First-principles data

## CdO (space group P63mc)
r²SCAN results
formation energy: -1.2 eV/atom
measured: CdO (cubic, Fm-3m): formation enthalpy = -258.4 kJ/mol (298 K)

## NbTi2S2Se4 (space group P3m1)
r2SCAN+D3(BJ) results
formation energy: -1.2 eV/atom

## aluminum silver fluoride AlAgF6 (space group R-3)
SevenNet-l3i5 (machine-learned potential) results
formation energy: -2.2 eV/atom

## In2GaAl2P5 (space group I-4m2)
r2SCAN+SOC results
formation energy: -0.5 eV/atom

## TiSe2 (space group R-3m)
r2SCAN+D3(BJ) results
formation energy: -1.3 eV/atom

## SbAlF6 (space group R-3)
optB88-vdW results
remark: doubtful: it includes the strain energy of another functional's geometry
formation energy: -3.1 eV/atom

## In2HfCl6 (space group P-3m1)
SCAN+rVV10 results
formation energy: -1.7 eV/atom

## VCo2Ge (space group Fm-3m)
DFT-LDA results
remark: doubtful
formation energy: -0.3 eV/atom

## vanadium zirconium sulfide VZrS4 (space group I-4)
PET-OMat-S (machine-learned potential) results
formation energy: -0.9 eV/atom

## KCd2Hg2Sb3 (space group R-3m)
SCAN+rVV10 results
remark: doubtful: it includes the strain energy of another functional's geometry
formation energy: -0.2 eV/atom

## sulvanite-type Cu3NbS4
GGA-PBEsol results
formation energy: -0.6 eV/atom

## RbZn2I5 (space group C2)
DFT-LDA results
remark: doubtful: it includes the strain energy of another functional's geometry
formation energy: -1.1 eV/atom